DFT results

- hydroxylated (101) surface of α-cristobalite SiO2, 4.9 OH nm⁻², all single silanols, reaction O-H* + SiH4 → O-SiH3* + H2 (first ligand exchange), cell cross-section 1.63 nm² parallel to the surface: r2SCAN+rVV10 interatomic distance of the newly created Si-O bond in the reaction product 1.62 Å